Calculated properties

- Ti-for-W substitution at the (112)[11̄0] symmetric tilt grain boundary in WSi₂ with the C11b structure, preferred segregation site, areal solute density 1/0.82 nm⁻²: DFT-r2SCAN shortest Ti-Si distance from the solute 2.57 Å, shortest Ti-W distance from the solute 3.40 Å, Voronoi volume of the Ti solute 15.6 Å³
- Ti substituting for Mo at the (112)[1-10] symmetric tilt grain boundary in C11b MoSi2, most stable site, one solute atom per 0.82 nm²: DFT-r2SCAN shortest Ti-Si distance from the solute 2.57 Å, shortest Ti-Mo distance from the solute 3.39 Å, Bader charge of the Ti solute 1.31 e, Hirshfeld magnetic moment of the Ti solute 0.00 μB, Voronoi volume of the Ti solute 15.6 Å³